## Σ5 (310)[001] symmetric tilt grain boundary in L12 Al3Sc
r2SCAN results
largest interstitial void radius, measured to the nearest nucleus: 2.33 angstrom

## beta-trisilicon tetranitride, nearest-neighbor P_Si–H_i pair, total spin moment of 0 μB in the +2 charge state and 1 μB in the +1 charge state, with a metastable structure in the +1 charge state
HSE06 results
remark: one charge is never the lowest (negative U); the pair isn't bound at some charges; from an extrapolated curve; such values missed their lab check
energy released on relaxing charge state +1 from the equilibrium geometry of charge state +2 to its own: 1.07 eV
mean number of phonons emitted (Huang–Rhys factor) on relaxing in charge state +1 from the charge +2 geometry: 19

## alpha-quartz silicon(IV) oxide in P3_221, No. 154, Fe_i, charge +2, spin 2, about C1 symmetry, nucleus: Si with 4 O at 1.58 to 1.67 Å, 2.85 Å from the atom with the most spin, mean of 2 alike
HSE06 results
remark: the isotropic part lacks core polarization
Si-29 contact hyperfine constant: -0.57 MHz
axial component b of the ²⁹Si hyperfine tensor (A∥ = a + 2b): -0.66 MHz

## diamond cubic elemental silicon in Fd-3m, No. 227, nearest-neighbor Al_Si–V_Si pair, M_tot = 0 μ_B at q = +1, M_tot = 1 μ_B at q = 0
DD-r2SCAN results
remark: such values missed their lab check
energy released on relaxing charge state +1 from the equilibrium geometry of charge state 0 to its own: 0.06 eV
mean number of phonons emitted (Huang–Rhys factor) on relaxing in charge state +1 from the charge 0 geometry: 7.0
ħΩ (charge +1, +1/0 configuration coordinate): 9 meV
energy released on relaxing charge state 0 from the equilibrium geometry of charge state +1 to its own: 0.10 eV
mean number of phonons emitted (Huang–Rhys factor) on relaxing in charge state 0 from the charge +1 geometry: 11
ħΩ (charge 0, +1/0 configuration coordinate): 9 meV

## Al2O3 in R-3c, corundum-type structure, in tension along [10-11], other stresses relaxed
PBEsol results
remark: the same calculation in r2SCAN missed its lab check
ideal tensile strength σ_ideal at the first Cauchy stress maximum: 31.2 GPa

## amorphous In-Ga oxide (In:Ga = 2:1), Ga atom (bonded to 4 O at 1.83 to 1.93 Å), defect-free, quenched sample 2
HSE06 on r2SCAN geometries results
remark: such values missed their lab check; a learned potential made the glass; the sign means little, as η is near 1
gallium-71 quadrupolar coupling C_Q: -17.2 MHz

## amorphous InGaZnO4 generated with a cooling rate of 3 K/ps, O atom (bonded to 2 In and 1 Ga; 3.21 Å from the defect) at an O vacancy (charge 0; the missing O was bonded to 1 In and 2 Ga; nearest metals Ga at 1.5 Å, Ga at 1.7 Å, In at 2.4 Å, In at 3.2 Å and Ga at 3.6 Å)
HSE06 on r2SCAN geometries results
remark: such values missed their lab check; a learned potential made the glass
¹⁷O quadrupolar coupling constant C_Q: 5.99 MHz

## 4-layer stack of InSe in AbbA BccB CaaC AbbA stacking, stacking listed bottom to top, anions in uppercase
r2SCAN+rVV10 results
lattice constant (fixed at the monolayer value): 4.005 angstrom

## gas-phase dissociative electron attachment e⁻ + AlMe2Cl → AlMeCl⁻ + CH3
B2GP-PLYP-D3(BJ)//ωB97X-D3(BJ) results
remark: not checked against measurements
thermodynamic energy threshold E_thr at 0 K: 2.02 eV

## perovskite SrTiO3 with 1 Ti replaced by Hf in a supercell of 4 formula units, P1 film, (111) orientation, epitaxially clamped to SrRuO3
r2SCAN+rVV10 results
remark: not checked against measurements; for one orientation of the dopants
maximum displacement of oxygen atoms from their ideal sites: 0.38 angstrom

## Cl⁻ production by DEA to gas-phase OsO2Cl with OsO2 as the neutral fragment
B2GP-PLYP-D3(BJ)//ωB97X-D3(BJ) results
remark: not checked against measurements
thermodynamic energy threshold E_thr at 0 K: 0.69 eV

## cobalt disilicide in Fm-3m, No. 225, Si lattice sites left vacant at random, concentration 18% on the silicon sublattice, 12.1 per 100 sites overall
PBEsol results
remark: the lattice partly rebuilt itself on relaxing; a cell changed shape, which a film might not allow; not fully relaxed
N(EF): 0.38 states/(eV atom)